Simulation summary

We ran rev-vdW-DF2 on adsorbed SiH2CH3 on tetragonal WSi2(112) (Si termination, 16.9 F/nm² preadsorbed) (periodic surface cell of 1.24 square nanometres) (remark: the surface itself rearranges; the layer rearranges into a lower form than its reference; the layer has a lower arrangement that the search missed; may include a further rebuilding of the surface) and found that its d_min(Si_ads-Si_surf) is 2.44 Å, its carbon–hydrogen bond length in the adsorbate is 1.10 Å, its carbon–silicon bond length in the adsorbate is 1.87 Å and its silicon–hydrogen bond length in the adsorbate is 1.49 Å.